| crystal | space group | method | remark | Zn$_{2}$SeTe–Zn$_{2}$SeS mixing energy (R3m endmembers as reference) [meV per atom] |
|---|---|---|---|---|
| Zn$_{4}$Se$_{2}$TeS | No. 6 | AM05 | doubtful: it includes the strain energy of another functional's geometry | 16.31 |